Q: What does TASK give for substitutional As on the Ga site near the interface of Al2O3 on In0.5Ga0.5As(110) (9.1 Å into the In0.5Ga0.5As from interface 2, the lower (110) face of In0.5Ga0.5As against Al2O3, at a site bonded to 4 As) (remark: one site in one model; shallow levels aren't counted)?
A: The stable charge with the Fermi level at the VBM of In0.5Ga0.5As is 2 e and the stable charge with the Fermi level at the CBM of In0.5Ga0.5As is 0.00 e.